Calculated properties

DFT (r2SCAN) run on Hf2TaNi (space group P4/mmm) finished: density of states within about 0.2 eV of the Fermi level = 0.711 states/eV per atom, mean Fermi velocity = 3.172 10⁵ m/s
DFT (r2SCAN) run on BaCaAu2 (space group Fm-3m) finished: density of states within about 0.2 eV of the Fermi level = 0.631 states/eV per atom, mean Fermi velocity = 5.810 10⁵ m/s
vdW-DF3-opt1 run on CoNiAs(110) surface (space group F-43m), 7.6 Å thick film finished: density of states within about 0.2 eV of the Fermi level = 0.881 states/eV per atom
hybrid DFT (HSE06) run on RuPtZnAl(110) surface (space group F-43m), 8.5 Å thick film (remark: doubtful) finished: density of states within about 0.2 eV of the Fermi level = 0.422 states/eV per atom